{"formula": "trigonal AgBrPbSe", "sg": "P3m1", "xc": "HSE06 with spin-orbit coupling", "excess of the least direct gap over the band gap with spin-orbit coupling in HSE06 [eV]": 0.08, "valley splitting of the valence edge in HSE06 [meV]": 0.000}